At the r2SCAN level, ZrFe6Sn6 in P6/mmm shows a colour CIELAB (L*) of 78, a colour CIELAB (a*) of -1, a colour CIELAB (b*) of 5 and a colour CIELAB (C*) of 5.
According to r2SCAN, NbNiPd2 in Pmmn has a colour CIELAB (L*) of 82, a colour CIELAB (a*) of 1, a colour CIELAB (b*) of 0.00 and a colour CIELAB (C*) of 1.
According to r2SCAN, NbPd14Zn in P4/mmm has a colour CIELAB (L*) of 86, a colour CIELAB (a*) of 0.00, a colour CIELAB (b*) of 3 and a colour CIELAB (C*) of 3.
At the r2SCAN level, SrCa2Pt7B2 in R-3m shows a colour CIELAB (L*) of 81, a colour CIELAB (a*) of 1, a colour CIELAB (b*) of 8 and a colour CIELAB (C*) of 8.
According to r2SCAN, AuZn5 in Cm has a colour CIELAB (L*) of 88, a colour CIELAB (a*) of 0.00, a colour CIELAB (b*) of -3 and a colour CIELAB (C*) of 3.
According to r2SCAN, BaSrAg in I4mm has a colour CIELAB (L*) of 79, a colour CIELAB (a*) of 5, a colour CIELAB (b*) of 15 and a colour CIELAB (C*) of 15.
At the r2SCAN level, BaMgPd2Zn2 in P-3m1 shows a colour CIELAB (L*) of 86, a colour CIELAB (a*) of 1, a colour CIELAB (b*) of 13 and a colour CIELAB (C*) of 13.
At the r2SCAN+rVV10 level, Ba2PtBi5 in I4mm shows a colour CIELAB (L*) of 79, a colour CIELAB (a*) of -2, a colour CIELAB (b*) of 5 and a colour CIELAB (C*) of 6.
According to r2SCAN, TaPd3Au4 in C2/m has a colour CIELAB (L*) of 83, a colour CIELAB (a*) of -3, a colour CIELAB (b*) of 0.00 and a colour CIELAB (C*) of 3.
At the r2SCAN level, Zr2Pd3Cu4 in C2/m shows a colour CIELAB (L*) of 76, a colour CIELAB (a*) of 0.00, a colour CIELAB (b*) of -2 and a colour CIELAB (C*) of 2.
According to r2SCAN, CaLa3Pt3 in R-3 has a colour CIELAB (L*) of 67, a colour CIELAB (a*) of 15, a colour CIELAB (b*) of 3 and a colour CIELAB (C*) of 15.
According to r2SCAN, Mg2Ag in P-62m has a colour CIELAB (L*) of 92, a colour CIELAB (a*) of -2, a colour CIELAB (b*) of -2 and a colour CIELAB (C*) of 3.
According to r2SCAN, Y2ScGaN in P4/mmm has a colour CIELAB (L*) of 78, a colour CIELAB (a*) of 4, a colour CIELAB (b*) of 5 and a colour CIELAB (C*) of 6.
According to r2SCAN, Mg2Ni12P7 in P-6 has a colour CIELAB (L*) of 76, a colour CIELAB (a*) of 0.00, a colour CIELAB (b*) of 8 and a colour CIELAB (C*) of 8.
At the r2SCAN level, BaAu5Sn2 in Immm shows a colour CIELAB (L*) of 82, a colour CIELAB (a*) of -2, a colour CIELAB (b*) of 5 and a colour CIELAB (C*) of 6.
According to r2SCAN, ZrNbO4 in I4_1md has a colour CIELAB (L*) of 35, a colour CIELAB (a*) of 5, a colour CIELAB (b*) of -4 and a colour CIELAB (C*) of 6.
According to r2SCAN, CaNi2Al3 in P6/mmm has a colour CIELAB (L*) of 73, a colour CIELAB (a*) of 5, a colour CIELAB (b*) of -4 and a colour CIELAB (C*) of 6.
At the r2SCAN level, In2Ga8Al in P4/mmm shows a colour CIELAB (L*) of 93, a colour CIELAB (a*) of 0.00, a colour CIELAB (b*) of -2 and a colour CIELAB (C*) of 2.
At the r2SCAN+rVV10 level, In3Sb in Pmmm shows a colour CIELAB (L*) of 94, a colour CIELAB (a*) of -1, a colour CIELAB (b*) of 1 and a colour CIELAB (C*) of 1.
At the r2SCAN level, Ca2PdPt4Sb3 in P-4m2 shows a colour CIELAB (L*) of 74, a colour CIELAB (a*) of 3, a colour CIELAB (b*) of 10 and a colour CIELAB (C*) of 10.
According to r2SCAN, MgPd6Sb2 in P-62m has a colour CIELAB (L*) of 80, a colour CIELAB (a*) of 2, a colour CIELAB (b*) of 9 and a colour CIELAB (C*) of 9.
According to r2SCAN, YAg6Al6 in Immm has a colour CIELAB (L*) of 81, a colour CIELAB (a*) of 3, a colour CIELAB (b*) of -1 and a colour CIELAB (C*) of 3.
At the r2SCAN level, Mg6Ga5 in C2/m shows a colour CIELAB (L*) of 91, a colour CIELAB (a*) of -1, a colour CIELAB (b*) of -1 and a colour CIELAB (C*) of 1.
According to r2SCAN+rVV10, La2PbSb in Cmcm has a colour CIELAB (L*) of 70, a colour CIELAB (a*) of 3, a colour CIELAB (b*) of -2 and a colour CIELAB (C*) of 4.